Simulation summary

Formula  System  Functional  Remark  Result
bare, unpassivated NiSi(010) (space group No. 62, Pnma setting, b shortest)  Si atom (bonded to 4 I, and to Si of the surface) of intact adsorbed SiI4, coverage 0.89 per nm²  r2SCAN ΔSCF on r2SCAN+rVV10 geometries  not checked against measurements; the thin slab distorts; the surface is metastable, as it has a lower form; partly dissociated, with a bond stretched by over 18%; at best metastable, as a reacted form is lower  Si 2p3/2 BE shift from Si with 4 bonded I neighbors in SiI4 vapor (WF of the adsorbate-free surface added) -3.30 eV; silicon 2p3/2 chemical shift (initial-state part, relative to silicon bonded to 4 I in SiI4 vapour, after adding the work function of the surface without adsorbates) -0.54 eV; final-state (FS) term of the Si 2p3/2 CLS (ref. Si bound to 4 I in SiI4 gas, adsorbate-free surface WF added) -2.76 eV
bare Pt(111)  Si atom (in H3NSi3; bonded to H and N, and to 3 Pt of the surface; one of 3 alike) of reacted trisilylamine (split into H3NSi3 (on Pt) and 6 × H (on Pt)), coverage 0.94 per nm²  PBEsol ΔSCF on r2SCAN+rVV10 geometries  not checked against measurements; other products may be lower  ΔBE(Si 2p3/2) vs. Si bonded to 3 H and N in SiH3(NSi2H6)(g) (adsorbate-free surface work function added) -1.07 eV
(0001) face of GaN with three quarters of its outermost gallium atoms bound to OH and the remainder to H2O  Si atom (in C3H9Si; bonded to 3 C, and to O of the surface) of reacted SiMe3Cl (split into C3H10OSi (with OH from the slab, with no bond to the surface) and Cl (on Ga)), coverage 0.95 per nm²  HSE06 ΔSCF on r2SCAN+rVV10 geometries  not checked against measurements; the slab has an unscreened polarization field; the surface is metastable, as it has a lower form; other products may be lower  Si 2p3/2 binding energy shift relative to Si bonded to 3 C and one Cl in gas-phase SiMe3Cl -1.10 eV
bare Co(0001) surface  Si atom (in ClHSi; bonded to H and Cl, and to 3 Co of the surface) of reacted SiH3Cl (split into ClH2Si (on Co) and H (on Co)), coverage 1.19 per nm²  PBEsol ΔSCF on r2SCAN+rVV10 geometries  not checked against measurements; other products may be lower  ΔBE(Si 2p3/2) vs. Si bonded to 3 H and Cl in SiH3Cl(g) (adsorbate-free surface work function added) -2.54 eV